Computed values

PBE0-D3(BJ)//ωB97X-D3(BJ) gives the gas-phase reaction MoCl5 + Si(NH2)3 → MoCl4 + SiCl(NH2)3 (second reactant: a molecular model of a K centre, which is a threefold Si with an unpaired electron; surface modeled: silicon nitride) (remark: not checked against measurements; the pair has a much lower bound form, so the molecule may stay on the site instead) a 298 K reaction enthalpy of -310.9 kJ mol⁻¹.

rev-vdW-DF2 predicts that the surface reaction Ti(CH3)Cl3(ads) + SiCl3(ads) → Ti(CH3)Cl2(ads) + SiCl4(ads) on Si-terminated C54 TiSi2(111) (remark: this method puts whole depositions too far uphill; a pose that displaces a surface atom is lower) has a surface reaction energy ΔE, each adsorbate in its own cell of 0.97 eV.

RPBE//rev-vdW-DF2 gives the elementary step MoOI2* + * → MoI2* + O* on Mo(321) (remark: a bond is so stretched that an adsorbate may be little more than its pieces; the barrier may be far too high, as the path may not begin at the reactant's lowest pose) a barrier height from the adsorbed reactant to the transition state of 0.55 eV.

ωB97M-V/SMD//B3LYP-D4 predicts that the second intermediate in the aqueous cleavage of the Si-Si bond of Si(OH)3-SiH3 (a cluster model of silicon) by F⁻ (4 further explicit waters, etchant at 1 mol/L, associative path; at this point: with the bond broken and a new group on the center) has an IAO atomic charge at the Si centre of 1.99 e, an IAO atomic charge on the departing Si atom of -0.27 e and a Si-F Wiberg bond order (new bond) of 0.61.

rev-vdW-DF2 gives atomic O adsorbed on Ru(0001) precovered with 1.3 chd per nm² (1.59 nm² cell, chd: 1,3-cyclohexadiene) (remark: the search may have missed a lower arrangement of the layer) a net atoms-in-molecules (AIM) charge of the adsorbate of -0.88 e, a change in surface work function after adsorption of -0.02 eV and a harmonic ν_max of the adsorbate of 466 cm^-1.

HSE06-D3(BJ)//r2SCAN+rVV10 with a ωB97M-V cluster correction predicts that the etch step (*O)3Si(SH) + HF(g) → (*O)2SiF(SH) + *OH (HF breaking the Si-O back bond) on hydroxylated α-cristobalite SiO2(101) (4.9 OH/nm², single silanols) (1.63 nm² cell) (remark: r2SCAN+rVV10 missed its lab check on barriers) has a forward barrier from the adsorbed state of 1.41 eV, a ΔE‡ measured from the separated reactants of 0.88 eV, a reverse barrier of 0.25 eV and an overall energy barrier (largest rise from any state to a later one) of 1.41 eV.

LC-ωPBE-D3(BJ)/SMD//B3LYP-D4 predicts that the aqueous cleavage of the Si-O bond of SiF3-OSiH3 (a cluster model of SiO2) by HCl (3 further explicit waters, etchant at 1 mol/L, its parts already together, associative path) (remark: this method missed its lab check) has a complexation free energy at 25 °C (reactant complex minus separated reactants) of 23.5 kJ mol⁻¹, a Gibbs free energy change at 25 °C from the separated reactants to transition state 1 (Si-O bond-forming step) of 42.5 kJ mol⁻¹, a Gibbs energy change from the separated reactants to the first intermediate (adduct) at 25 °C of 32.2 kJ mol⁻¹, a ΔG of TS2 vs. separated reactants (H transfer, 25 °C) of 60.2 kJ mol⁻¹, a relative Gibbs energy of the adduct INT2 (25 °C, separated reactants as zero) of 37.4 kJ mol⁻¹ and a free-energy change from the separated reactants to the third transition state at 25 °C (formation of the Si-Cl bond and transfer of 2 H) of 66.9 kJ mol⁻¹.

r2SCAN+rVV10 gives HfCl4 adsorbed on a full inhibitor layer of diethyl sulfide (bound by Et2S → C2H5S* + C2H5*; 2.7 per nm²), less one molecule per cell, on W(110) (clean surface) (1.48 nm² cell) a shortest distance from the molecule's Hf to the surface's W of 3.17 Å, a shortest distance from the molecule's Cl to the surface's W of 2.55 Å, a height of the precursor Hf atom above the topmost heavy atom of the undisturbed layer of -1.6 Å and a Q_Bader(adsorbate) of -0.73 e.